| Compound | Symmetry | Case | Functional | Remark | Result |
|---|---|---|---|---|---|
| BeHgS2 | P-4m2 | under uniaxial strain of -1.5% in the [001] direction | vdW-DF3-opt2 | - | strain energy E_s 0.917 meV per atom; tension-positive uniaxial stress -0.960 GPa |
| SrPtCu4 | P-6m2 | - | r²SCAN | - | electronic DOS in a window of about ±0.2 eV centered on the Fermi energy 0.267 states/eV per atom; isotropically averaged Drude plasma energy 4.448 eV; ħω_p,ab 4.356 eV; c-axis Drude plasma frequency 4.626 eV; ⟨ρλ⟩ (orientational average) 18.70 10⁻¹⁶ Ω m²; resistivity–mean free path product in the basal plane 19.53 10⁻¹⁶ Ω m² |
| ScLiSe2 | P-3m1 | - | WC | doubtful: it includes the strain energy of another functional's geometry | formation enthalpy -1.6 eV atom⁻¹ |
| InAl4P4Sb | R3m | - | r²SCAN | without LO-TO splitting | highest optical phonon frequency at Γ 463 cm-1 |
| Y2In3Ga3N8 | P3m1 | - | r²SCAN | - | density 5.986 g/cc; mean distance to the closest neighbouring atom 2.061 Å; length of lattice vector a 3.464 Å; lattice parameter c 22.51 Å; average Y-site bond length (4 nearest neighbors) 2.204 Å |
| TiAg | Pmma | +2.4% biaxial strain in the (010) plane, other dimensions held | PBEsol+DMFT | - | largest paramagnetic-state d-shell local moment at long times 0.716 μB; max. instantaneous d moment 1.814 μB; quasiparticle mass renormalisation 1.665 |
| TiIr2Cu | I4/mmm | - | PET-OMat-S (machine-learned potential) | - | volume 14 A^3/atom |
| Ca2MgNAs | P4/mmm | - | MS1 | - | volume 20 A^3/atom |
| W2Ti2S7Se | P3m1 | +1.5% equibiaxial strain in (0001) | r²SCAN+SOC | - | electronic DOS in a window of about ±0.4 eV centered on the Fermi energy 0.280 states/eV per atom |
| CdSiBi2 | I-42d | +2% uniaxial strain along [100] | GGA-PBEsol | - | softest optical mode frequency at q = 0 (negative if unstable) 10.90 cm-1 |
| Ca2Rh3Al | R-3m | - | OFR2 | doubtful: it includes the strain energy of another functional's geometry | formation enthalpy -0.6 eV atom⁻¹ |
| Pd2Ni | I4/mmm | under uniaxial strain of +1% in the [001] direction | HSE06 | - | volume 14 A^3/atom |
| MoAl | Fd-3m | - | r²SCAN+D3(BJ)-ATM | - | electronic DOS in a window of about ±0.2 eV centered on the Fermi energy 0.245 states/eV per atom |
| Lu2PtAl3 | R-3m | - | MACE-MPA-0 (machine-learned potential) | without LO-TO splitting | highest optical phonon frequency at Γ 369 cm-1 |
| Nb2GaC MAX phase | P63/mmc | -0.75% biaxial strain in the (0001) plane | r²SCAN | without LO-TO splitting | highest optical phonon frequency at Γ 640 cm-1 |
| Rb2LiSbCl6 | Fm-3m | on the lattice of Rb2LiAlCl6 | HSE06 | - | mean distance to the closest neighbouring atom 2.635 Å; average Sb-site bond length (6 nearest neighbors) 2.569 Å |
| PdNiAgIn2 | P3m1 | at 12 GPa | GGA-PBEsol | - | electronic DOS in a window of about ±0.2 eV centered on the Fermi energy 0.496 states/eV per atom; isotropically averaged Drude plasma energy 6.544 eV; ħω_p,ab 6.965 eV; c-axis Drude plasma frequency 5.606 eV; ⟨ρλ⟩ (orientational average) 8.961 10⁻¹⁶ Ω m²; resistivity–mean free path product in the basal plane 8.288 10⁻¹⁶ Ω m² |
| MnAg3S4 | I-42m | - | WC | - | electronic DOS in a window of about ±0.4 eV centered on the Fermi energy 0.369 states/eV per atom; spin polarisation of the electronic states near the Fermi level 52.68 %; maximum local spin moment 1.940 μB |
| YCuIn3 | I4mm | - | WC | - | formation enthalpy -0.3 eV atom⁻¹ |
| Ti2CuPdAl2 | C2/m | - | PBEsol+SOC | - | net spin moment 0.3 μB per atom |
| Bi3SbO2Se4 | Cm | - | r²SCAN+D3(BJ)-ATM | - | ε_∞ (isotropic average) 11.92; n_avg (long-wavelength limit, mean over directions) 3.453 |
| WMoO4 | Cmmm | -2.25% uniaxial deformation along [001], cell otherwise fixed | r²SCAN-L | - | electronic DOS in a window of about ±0.2 eV centered on the Fermi energy 0.278 states/eV per atom; tension-positive uniaxial stress -11.35 GPa |
| CsKSbF6 | P3m1 | - | SevenNet-0 (machine-learned potential) | - | elastic tensor component C44 3.00 GPa; isotropic Poisson ratio (VRH) 0.355; v_L (polycrystal) 2.445 km/s; isotropic aggregate V_S 1.160 km/s; Θ_D (elastic) 145.1 K |
| Ga3BP4 | R3m | - | GGA-PBEsol | - | isotropic aggregate V_S 3.887 km/s; Θ_D (elastic) 490.4 K |